DFT results

Crystal  Symmetry  System  Functional  Result
Be2 Hg1 Se3  No. 20  -  r²SCAN+rVV10  donor level depth EC − ED (hydrogenic model) 23.1 meV; hydrogenic donor radius 27.2 angstrom; static relative permittivity εr screening a point charge 11.5
Ru4 Si3 Zn2  No. 139  (110) surface  DFT (r2SCAN)  molecular H2 adsorption energy (DFT, r2SCAN) -0.80 eV
HfZr4N  C2/c  -  hybrid DFT (HSE06)  calculated band gap Eg 0.00 eV
Ac4 Al3 Cr1 O12  No. 123  -  DFT (r2SCAN)  E_form -3.49 eV per atom